Calculated properties

formula; space group; case; functional; remark; electron effective mass [m_e]
CdNi2Br6; P-31m; -; HLE16; doubtful; 2.24
C10H8I2N2Pt; C2/c; at 6 GPa; rev-vdW-DF2; doubtful; 2.42